Simulation summary

MnSbO4 [I41md] / DFT (LDA) / magnetization M 0.0 μB/atom
LaNi4Zn [Cmmm] / DFT (r2SCAN) / magnetization M 0.0 μB/atom
KZn4As3 [P4/mmm] / DFT (r2SCAN) / magnetization M 0.0 μB/atom
RuGdSr2O6 [P2_1/c] / DFT (r2SCAN) / magnetization M 0.0 μB/atom